Computed values

clean W(110) surface, reaction WOCl4 → WOCl4* (between the inhibitors) at a full inhibitor layer of butanethiol (bound by BuSH → C4H9S* + ½ H2; 6.1 per nm²), less one molecule per cell,, 1.48 nm² cell, gas at 10 Pa / transition-state theory on rev-vdW-DF2//r2SCAN+rVV10 (remark: not checked against measurements; a lower path may exist; from a constrained structure, not a true saddle; its electronic state is in doubt; the adsorbed precursor is ionized, so this holds only at about one per cell; the inhibitors move aside, over an unknown barrier; the reference layer relaxed to a lower form; the top may be a constrained point on the way into the layer; with estimated vibrations) / log10 of net reaction events per site per second at 250 °C, disregarding competing reactions 4.1 / log10 of net reaction events per site per second at 400 °C, disregarding competing reactions 3.5 / log10 of net reaction events per site per second at 550 °C, disregarding competing reactions 0.5
amorphous HfO2 with 6.7 OH per 100 Å² of surface, (cyclopentadienyl)trimethoxohafnium adsorbed on a full inhibitor layer of aniline (bound by aniline + OH* → C6H6N* + H2O; 4.2 per nm²), less one molecule per cell,, 1.19 nm² cell, gas at 10 Pa / transition-state theory on HSE06-D3(BJ)//r2SCAN+rVV10 (remark: not checked against measurements; it binds more strongly between the inhibitors; one patch of a glass that a learned potential made; rates may be too high at low temperature; with estimated vibrations) / log₁₀ of the equilibrium fractional surface coverage of the undissociated molecule at 250 °C, reactions excluded -5.0
O-terminated TiN(111) with 1 ML O on the sites of the next N layer and H on 1/3 of the O atoms, reaction CoCp(CO)2 → Co(C5H5)(CO)* + CO (CoCp(CO)2 = dicarbonyl(cyclopentadienyl)cobalt), 0.93 nm² cell / r2SCAN+rVV10 (remark: this method missed its lab check on barriers; a lower path may exist; a structure isn't fully relaxed) / reaction barrier from the adsorbed state 2.00 eV / apparent activation energy relative to the separated reactants 1.03 eV
amorphous SiO2 with 4.1 OH per 100 Å² of surface, GaCl3 adsorbed on a full inhibitor layer of (dimethylamino)trimethylsilane (bound by SiMe3(NMe2) + H* → SiC3H9* + C2H7N; 2.8 per nm²), 1.45 nm² cell / transition-state theory on ωB97M-V//r2SCAN+rVV10 (remark: not checked against measurements; one patch of a glass that a learned potential made; the slab has a lower form; with estimated vibrations) / Arrhenius Ea for molecular desorption at 250 °C 0.70 eV / log10(k_des/s⁻¹) for molecular desorption at 150 °C 9.7 / log10(k_des/s⁻¹) for molecular desorption at 250 °C 11.3 / log10(k_des/s⁻¹) for molecular desorption at 350 °C 12.4
(2×2) oxygen-covered Ru(0001) surface (¼ ML in threefold hcp sites), reaction Ru(EtCp)2 → C14H17Ru* + H* (by C-H scission, with the H going to the surface's O; Ru(EtCp)2 = bis(ethylcyclopentadienyl)ruthenium) at a full inhibitor layer of (dimethylamino)trimethylsilane (bound by SiMe3(NMe2) → SiC3H9* + C2H6N*; 1.1 per nm²), 1.76 nm² cell / r2SCAN+rVV10 (remark: not checked against measurements; from a constrained structure, not a true saddle; the inhibitors move aside, over an unknown barrier) / apparent activation energy relative to the separated reactants 1.19 eV / reaction barrier from the adsorbed state 2.19 eV / ETS(inhibited) − ETS(uninhibited), each at its best site 2.00 eV
bare Cu(111), reaction Ru(tmm)(CO)3 → Ru(tmm)(CO)2* + CO* (Ru(tmm)(CO)3 = tricarbonyl(trimethylenemethane)ruthenium) at a full inhibitor layer of butyl(dimethylamino)dimethylsilane (bound by SiMe2(nBu)(NMe2) → SiC8H20N* + ½ H2; 1.3 per nm²), less one molecule per cell,, 1.48 nm² cell, gas at 10 Pa / transition-state theory on optB88-vdW//r2SCAN+rVV10 (remark: not checked against measurements; the product can fall back, so it assumes a further step that takes 1 s; with estimated vibrations) / log10 of net reaction events per site per second at 150 °C, disregarding competing reactions 0.4 / log10 of net reaction events per site per second at 250 °C, disregarding competing reactions -1.8 / log10 of net reaction events per site per second at 350 °C, disregarding competing reactions -3.6
clean Mo(110) surface, reaction Si(OH)(OtBu)3 → Si(OtBu)3* + OH* (Si(OH)(OtBu)3 = tris(tert-butoxy)(hydroxy)silane) at a full inhibitor layer of butanethiol (bound by BuSH → C4H9S* + ½ H2; 5.9 per nm²), 1.54 nm² cell / optB88-vdW//r2SCAN+rVV10 (remark: not checked against measurements; a structure isn't fully relaxed; a surface atom is drawn up, over an unknown barrier; from a constrained structure, not a true saddle) / apparent activation energy relative to the separated reactants 8.35 eV / reaction barrier from the adsorbed state 9.24 eV / ETS(inhibited) − ETS(uninhibited), each at its best site 10.06 eV
amorphous Al2O3 with 7.2 OH per nm², bis(acetylacetonato)dicarbonylruthenium adsorbed, 2.22 nm² cell, gas at 10 Pa / transition-state theory on rev-vdW-DF2//r2SCAN+rVV10 (remark: not checked against measurements; one patch of a glass that a learned potential made; the slab has a lower form) / log₁₀ of the equilibrium fractional surface coverage of the undissociated molecule at 250 °C, reactions excluded -5.3